Compound  Space group  Functional  Real part ε1 of the complex permittivity for 633 nm light  Imaginary part of the dielectric function at 633 nm
Au3Cu2Ti  P4/mmm  r2SCAN meta-GGA  -7.1  15
RhNi2Ti  P4/mmm  r2SCAN meta-GGA  14  57
Pt2ScLa  Amm2  r2SCAN meta-GGA  5.7  15
LaPd5  Cmmm  r2SCAN meta-GGA  1.5  21
MnV3Zr2  R-3m  r2SCAN meta-GGA  -7.7  30
LaSc2Pd2  I4/mmm  r2SCAN meta-GGA  -5.1  14
NiMgB4  Pbam  r2SCAN meta-GGA  6.9  12
AlNb2Zr  Cmcm  r2SCAN meta-GGA  -4.5  21
Hf4NiGe  I422  r2SCAN meta-GGA  -6.3  15
CoLa3Ca  Pm-3m  r2SCAN meta-GGA  -0.22  16
Ga3PdRh2Sc3  P-62m  r2SCAN meta-GGA  2.5  17
Zn6PdSr2  P-3m1  r2SCAN meta-GGA  -18  18
SrRhZn4  Pmma  r2SCAN meta-GGA  -10  14
MgIrCuZn  F-43m  r2SCAN meta-GGA  -10  15
SnGaNi2La  P4/nmm  r2SCAN meta-GGA  -4.2  13
Cu2RhMgSc4  R-3m  r2SCAN meta-GGA  -2.1  14